According to CCSD(T)//ωB97X-D3(BJ), the gas-phase dissociative electron attachment e⁻ + GaFBr → GaF + Br⁻ (remark: not checked against measurements) has a 0 K thermochemical limit for the reaction of -2.00 eV. At the r²SCAN on r²SCAN+rVV10 geometries level, an m-HfO2 (001) slab in vacuum (P21/c, 6 cation layers) (2×1 cell, bare, doped with 1 Si for Hf per 53 Å² cell, dopants in the second cation layer) (remark: the same calculation in r2SCAN+rVV10 missed its lab check) shows a segregation energy E_seg with respect to the middle of the film (negative values favor segregation) of -0.452 eV per Si. At the rev-vdW-DF2//PBE0-D3(BJ) level, the gas-phase reaction Zn(C2H5)(hfac) → ZnH(hfac) + C2H4 (hfac: hexafluoroacetylacetonate) (remark: the same calculation in ωB97M-V missed its lab check on main-group barriers) shows an activation enthalpy at 298 K (one step) of 184.9 kJ/mol. At the scalar-relativistic r²SCAN level, an isolated system of one neutral lithium atom and one neutral neon atom (lowest electronic state found, positive if the Ne end is positive) shows a dipole moment at a separation of 1.2 Å of 2.67 D, a dipole moment at a separation of 1.3 Å of 2.70 D, a dipole moment at a separation of 1.4 Å of 2.71 D, a dipole moment at a separation of 1.5 Å of 2.69 D, a dipole moment at a separation of 1.6 Å of 2.65 D and a dipole moment at a separation of 1.8 Å of 2.48 D. According to r²SCAN+rVV10//rev-vdW-DF2, the reaction 25 NiSi(s) + Ni(acac)2(g) → 13 Ni2Si(s) + 2 SiO2(s) + 10 SiC(s) + 7 H2(g) (acac: acetylacetonate) (remark: this method missed its lab check, putting depositions too far uphill) has a reaction energy (electronic) of -12.26 eV, a thermodynamic driving force as ΔG of reaction at 200 °C, each gas at 1 bar of -16.26 eV, a thermodynamic driving force as ΔG of reaction at 300 °C, each gas at 1 bar of -16.80 eV and a thermodynamic driving force as ΔG of reaction at 400 °C, each gas at 1 bar of -17.32 eV. At the HSE06 on r²SCAN geometries level, an O atom (neighbours Ga at 1.87 Å (which has 4 O), Ga at 1.87 Å (4 O), Ga at 2.00 Å (4 O); 4.96 Å from the defect) at an O vacancy holding one H (charge 0; as H on metal; the missing O was bonded to 1 In, 2 Ga and 1 Zn; nearest metals Ga at 1.8 Å, Zn at 2.1 Å, In at 2.3 Å, Ga at 2.5 Å and Ga at 3.5 Å) in amorphous In-Ga-Zn oxide (In:Ga:Zn = 1:4:1) (remark: a learned potential made the glass; it may ionize in a larger cell; this form is never the stable one in HSE06) shows a site-projected s spin magnetisation (PAW sphere) of 0.015 electrons and a spin-up minus spin-down p occupancy of the atom's PAW sphere of 0.033 electrons. According to PBE0-D3(BJ)/SMD//B3LYP-D4, the aqueous cleavage of the Si-O bond of SiF3-OB(OH)3⁻ (a cluster model of borosilicate glass) by acid hydrolysis with H3O⁺ (3 further explicit waters, etchant at 1 mol/L, associative path) (remark: this method missed its lab check) has a ΔG‡ at 25 °C (maximum rise in G from the reactants or any prior minimum) of 28.3 kJ/mol and a log10(k_Eyring/s⁻¹) per bond at 25 °C with 1 mol/L etchant of 7.8. According to DFT-PBEsol, OZn in No. 186 (wurtzite structure, in shear on (0001) along [2-1-10], other stresses relaxed) (remark: not checked against measurements) has a γ_eng at τ_peak of 26.7 %.